Simulation summary

Calculations on CoSnO3 in R3c with r²SCAN+U yield a K0 of 192 GPa.
With r²SCAN+rVV10, we obtain for LaMnRuO6 in P312, trigonal a K0 of 158 GPa.
Calculations on MnFeIn2O6 in P-6m2, hexagonal with r²SCAN+U yield a K0 of 188 GPa.
Calculations on La4Ti2TcO12 in R-3, rhombohedral with r²SCAN+U yield a K0 of 163 GPa.
Calculations on HfZr8Os3B12 in Pmm2, orthorhombic with r2SCAN yield a K0 of 236 GPa.
With r2SCAN, we obtain for CaY2O4 in Fd-3m, cubic a K0 of 120 GPa.
With r2SCAN, we obtain for K3RuO3 in P42/mnm, tetragonal a K0 of 40 GPa.
With r²SCAN+U, we obtain for Cr3WO6 in R3, rhombohedral a K0 of 224 GPa.